Calculated properties

Mg3RhPt2 (P-3m1); SevenNet-0 (machine-learned potential); formation energy from the elements: -0.73 eV atom⁻¹
Y-Pd-Sn compound Y3Pd2Sn3 (P-62m); optB88-vdW (remark: doubtful: it includes the strain energy of another functional's geometry); formation energy from the elements: -0.80 eV atom⁻¹
c-zirconium(IV) nitride; DFT-PBEsol; formation energy from the elements: -1.73 eV atom⁻¹
In3Ga4PAs6 (Cm); DFT-r2SCAN; formation energy from the elements: -0.41 eV atom⁻¹
InAl3P2As2 (R3m); r2SCAN+SOC (remark: doubtful: it includes the strain energy of another functional's geometry); formation energy from the elements: -0.59 eV atom⁻¹
MoRh (P4/mmm); DFT-HSE06 (remark: doubtful: it includes the strain energy of another functional's geometry); formation energy from the elements: -0.23 eV atom⁻¹
Pd2AsTe (P21/c); r2SCAN+D3(BJ); formation energy from the elements: -0.34 eV atom⁻¹
MgRhSb (F-43m); DFT (LDA) (remark: doubtful: it includes the strain energy of another functional's geometry); formation energy from the elements: -0.52 eV atom⁻¹
iron copper sulfide FeCu4S4 (I-42m); DFT-r2SCAN; formation energy from the elements: -0.40 eV atom⁻¹
Ge2S3Se, sheet; PET-OMat-S (machine-learned potential); formation energy from the elements: -0.18 eV atom⁻¹
ZrNbCGe (P-3m1); DFT-r2SCAN; formation energy from the elements: -0.77 eV atom⁻¹
Cu2ZnSiS3Se (Ama2); vdW-DF3-opt1 (remark: doubtful: it includes the strain energy of another functional's geometry); formation energy from the elements: -0.58 eV atom⁻¹
La-Al compound LaAl (Cmcm); vdW-DF3-opt1 (remark: doubtful: it includes the strain energy of another functional's geometry); formation energy from the elements: -0.43 eV atom⁻¹
hafnium vanadium selenide HfVSe4 (P2_1/m), 2D sheet, 1 layer; r2SCAN+D3(BJ); formation energy from the elements: -1.07 eV atom⁻¹
Cu3SbTe4 (I-42m); PET-OMat-S (machine-learned potential); formation energy from the elements: -0.07 eV atom⁻¹
CdIn4Sb4S (R3m); DFT-r2SCAN; formation energy from the elements: -0.32 eV atom⁻¹
Pd3Ni3Ge2Si (P-62m); DFT-HSE06 (remark: doubtful: it includes the strain energy of another functional's geometry); formation energy from the elements: -0.63 eV atom⁻¹
Ag-Al compound AgAl (P2_1/m); PET-OMat-S (machine-learned potential); formation energy from the elements: -0.06 eV atom⁻¹
Cr2Ag2SbS6 (C2/m); SevenNet-l3i5 (machine-learned potential); formation energy from the elements: -0.42 eV atom⁻¹
Cr-Ir-Ga compound CrIrGa2 (Fm-3m); PET-OMat-S (machine-learned potential); formation energy from the elements: -0.22 eV atom⁻¹
GePTe3 (P2_1/m); MS-B86bl (remark: doubtful: it includes the strain energy of another functional's geometry); formation energy from the elements: 0.10 eV atom⁻¹
titanium monoselenide (Pnma); r2SCAN+SOC (remark: doubtful: it includes the strain energy of another functional's geometry); formation energy from the elements: -1.27 eV atom⁻¹; vs expt.: TiSe (phase not stated): formation enthalpy = -222 kJ/mol (298.15 K, provisional value, uncertainty 42 kJ/mol, phase homogeneity range uncertain, calorimetry)
W2S3Te (P2/m); rev-vdW-DF2; formation energy from the elements: -0.75 eV atom⁻¹
Co2AuCuSn4 (P-3m1); TM (remark: doubtful: it includes the strain energy of another functional's geometry); formation energy from the elements: -0.13 eV atom⁻¹